isolated slab with 6 metal-atom layers built from bulk P21/c HfO2 in the (010) orientation, 1 O replaced by NH on each surface per 26 Å² cell by one-shot HSE06 on r2SCAN+rVV10 orbitals and geometries (remark: not checked against measurements; sensitive to the arrangement of H) → shift in bulk-based ionization potential from the bare-slab value (averaged over both surfaces) -1.16 eV